formula  system  functional  remark  result
nitrided SiO$_{2}$ on Si$_{0.75}$Ge$_{0.25}$(110) biaxially strained to Si  N atom (bonded to 3 Si at 1.72 to 1.75 Å; 0.0 Å from the defect's centre; 0.2 Å into the Si0.75Ge0.25 from the interface) at an N dangling bond (backed by two Si) (charge 0; spin moment 1 μB; 0.2 Å into the Si0.75Ge0.25 from the interface) in a stack  PBEsol ΔSCF on HSE06 geometries  atoms' shifts narrowly missed their lab check; one small model of the interface; the defect has rebonded away from its first site  initial-state part of the defect-induced N 1s BE shift (same atom, with vs. without the defect) 0.62 eV; final-state contribution to the N 1s core-level shift relative to the same atom without the defect -0.54 eV
hydroxylated hexagonal La2O3(0001), with 10.0 OH per nm²  N atom (in C7H11HfN; bonded to 2 C and Hf; accepting 2 H bonds from O) of the adsorbed product of the step O-H* + O-Hf(C5H5)(NMe2)2* → (O)2Hf(C5H5)(NMe2)* + HNMe2 (earlier: HfCp(NMe2)3 binds at O-H and loses NMe2 as HNMe2), coverage 0.83 per nm²  r2SCAN ΔSCF on r2SCAN+rVV10 geometries  not checked against measurements; one of several forms of this termination; the surface is metastable, as it has a lower form; the product may have lower forms  initial-state N 1s chemical shift relative to N bonded to 2 C and Hf in gaseous HfCp(NMe2)3, averaged over 3 such sites -0.14 eV